Simulation summary

DFT-LDA gives trigonal MnS2 (No. 164) ((0001) biaxial strain, ε∥ = +3.6%, ε⊥ = 0) a magnetic moment of 0.9 μ_B/atom. r²SCAN+SOC gives cubic Au2MnLi (No. 225) a magnetic moment of 1.1 μ_B/atom. LDA+SOC gives tetragonal Mn3Nb2Ti (No. 123) (uniaxial strain ∥ [001]: +3.6%) a magnetic moment of 0.0 μ_B/atom. r²SCAN+rVV10 gives MnTe2 (R-3m) a magnetic moment of 1.0 μ_B/atom. PBEsol+SOC gives NpNi2Si2 (I4/mmm) (+1.5% biaxial strain in the (110) plane) a magnetic moment of 0.0 μ_B/atom. r2SCAN meta-GGA gives tetragonal VTiO4 (No. 109) (uniaxial strain ∥ [100]: +1%) a magnetic moment of 0.2 μ_B/atom. HSE06 hybrid DFT predicts that trigonal IrLiRbCl6 (No. 149) has a magnetic moment of 0.1 μ_B/atom. HSE06 hybrid DFT predicts that tetragonal Cu2PtMn (No. 123) (at p = 2.5 GPa) has a magnetic moment of 1.2 μ_B/atom.